First-principles data

According to LDA, Ti5In3 in #65 (remark: doubtful: it includes the strain energy of another functional's geometry) has a formation energy of -0.17 eV/atom.

According to r²SCAN, ordered GaP0.5As0.5 in #156 has a mean atomic volume of 21.5 Å³/atom.

At the AM05 level, Y3AlO6 in #146 (P = 6 GPa) shows a CBM effective mass of 0.64 mₑ.

At the LDA level, WPtTe4 in #10 (remark: doubtful: the average over energy may be far from the value at the Fermi level itself, and can even change the other way) shows a DOS within ~0.2 eV of E_F of 0.621 states/eV per atom.